Simulation summary

| Compound | Case | Functional | Remark | Enthalpy at 298 K relative to the separated reactants [kJ/mol] |
|---|---|---|---|---|
| NbF₄···CH₃F product complex formed by gas-phase abstraction from NbF₅ by CH₃ | spin doublet | PW6B95-D3(BJ)//ωB97X-D3(BJ) | not checked against measurements | 2.3 |
| reactant-side complex along the gas-phase abstraction path from TiCl₄ + CH₃ to TiCl₃ + CH₃Cl | spin doublet | PW6B95-D3(BJ)//ωB97X-D3(BJ) | not checked against measurements | -7.6 |
| intermediate of the gas-phase silylation RuCp2 + SiH4 → Ru(SiH3)Cp + CpH | S = 0, its only reacting bonds being the original Ru–C and the newly formed Ru–Si | PBE0-D3(BJ)//ωB97X-D3(BJ) | not checked against measurements | 100.0 |
| reactant complex of the gas-phase protolysis Ir(acac)(CO)2 + HN(CH3)2 → Ir(N(CH3)2)(CO)2 + Hacac | singlet; Hacac: acetylacetone (enol), acac: acetylacetonate | PW6B95-D3(BJ)//ωB97X-D3(BJ) | not checked against measurements | -9.3 |